DFT results

Q: What does PET-MAD (a learned potential) give for the S-doped Mo Σ13(510) boundary (dopant on the loose substitutional site)?
A: The E_seg per defect is -0.578 eV, the γGB is 1.31 J/m² and the volume expansion per unit boundary area is 0.980 Å.